According to DFT-PBEsol, the (110) surface plane of Fe<sub>4</sub>Ti<sub>3</sub>V (P4/mmm) (10.2 Å thick) has a surface energy of 2.67 J/m². According to DFT-PBEsol, Y incorporated on the In sublattice in perovskite InLaO<sub>3</sub> (1 out of 8) has a substitution energy of -4.76 eV. According to HSE12s, the (110) surface of PdAg2GaF6 (P-1) (9.7 Å film) (remark: doubtful: it includes the strain energy of another functional's geometry) has a surface energy of 0.12 J/m². At the PET-OMat-S (machine-learned potential) level, the (100) surface plane of CHf<sub>2</sub>N<sub>2</sub>Nb (I4mm) (9.5 Å thick) shows a surface energy of 2.47 J/m².